At the DFT (r2SCAN) level, As<sub>10</sub>Cu<sub>4</sub>Ga<sub>15</sub>LiS<sub>10</sub> (No. 81) shows a theoretical band gap of 0.56 eV.
When MgTe (phase not stated) is measured, the band gap is 3.5 eV (approximate). At the r2SCAN+rVV10 level, rock-salt MgTe shows a theoretical band gap of 0.94 eV.
At the DFT (r2SCAN) level, B<sub>4</sub>C<sub>2</sub>SrTh (No. 166) shows a theoretical band gap of 0.00 eV.
At the DFT (r2SCAN) level, Re7CN2 (P-6m2) shows a theoretical band gap of 0.00 eV.